Computed values

MACE-MPA-0 (machine-learned potential) predicts that La2AgSi3 (space group P-6m2, hexagonal) has a shear modulus (Hill average) of 40.49 GPa, a Young's modulus (Hill average) of 102.9 GPa, an elastic constant C11 of 135.8 GPa, an elastic constant C12 of 64.01 GPa, an elastic constant C13 of 41.41 GPa and an elastic constant C33 of 113.9 GPa.
EAM (force field) gives Fe2Co2PtNi (space group P-3m1, trigonal) a shear modulus (Hill average) of 67.44 GPa, a Young's modulus (Hill average) of 183.1 GPa, an elastic constant C11 of 353.4 GPa, an elastic constant C12 of 163.5 GPa, an elastic constant C13 of 128.3 GPa and an elastic constant C33 of 386.0 GPa.
DFT-PBEsol predicts that Mg4La4Zn3CdIn4 (space group P-43m, cubic) has a shear modulus (Hill average) of 30.18 GPa, a Young's modulus (Hill average) of 76.62 GPa, a highest zone-centre vibration of the computed cell of 200.4 cm⁻¹, an energy of mixing from MgLaZnIn and MgLaCdIn in the F-43m structure of 0.459 meV/atom, a Poisson's ratio (Hill average) of 0.269 and a longitudinal speed of sound in a polycrystal of 3.950 km/s.
SevenNet-l3i5 (machine-learned potential) gives AgBO2 (space group I-42d, tetragonal) a shear modulus (Hill average) of 75.77 GPa, a Young's modulus (Hill average) of 202.6 GPa, an elastic constant C11 of 327.7 GPa, an elastic constant C12 of 138.4 GPa, an elastic constant C13 of 166.3 GPa and an elastic constant C33 of 269.7 GPa.
MACE-MPA-0 (machine-learned potential) gives Pd9SnPb2 (space group P-3m1) a shear modulus (Hill average) of 50.00 GPa, a Young's modulus (Hill average) of 134.1 GPa, a highest zone-centre vibration of the computed cell of 174.4 cm⁻¹, an energy of mixing from Pd3Sn and Pd3Pb in the Pm-3m structure of -0.620 meV/atom, a Poisson's ratio (Hill average) of 0.341 and a longitudinal speed of sound in a polycrystal of 4.160 km/s.
DFT-r2SCAN gives chalcopyrite-type ZnGeP2 a shear modulus (Hill average) of 55.36 GPa, a Young's modulus (Hill average) of 136.3 GPa, an elastic constant C11 of 135.6 GPa, an elastic constant C12 of 57.41 GPa, an elastic constant C13 of 59.50 GPa and an elastic constant C33 of 135.5 GPa.
PET-OMAD-S (machine-learned potential) gives Hf2Zr10AlGaSb4 (space group Imm2, orthorhombic) a shear modulus (Hill average) of 46.58 GPa, a Young's modulus (Hill average) of 121.8 GPa, a highest zone-centre vibration of the computed cell of 406.7 cm⁻¹, an energy of mixing from HfZr5GaSb2 and HfZr5AlSb2 in the Amm2 structure of -0.195 meV/atom, a Poisson's ratio (Hill average) of 0.307 and a longitudinal speed of sound in a polycrystal of 4.574 km/s.
PET-OMat-S (machine-learned potential) gives La2CrGa6 (space group Fm-3m, cubic) (remark: not the ground state) a shear modulus (Hill average) of 33.03 GPa, a Young's modulus (Hill average) of 85.15 GPa, an elastic constant C11 of 139.3 GPa, an elastic constant C12 of 31.14 GPa, an elastic constant C44 of 23.47 GPa and a Poisson's ratio (Hill average) of 0.289.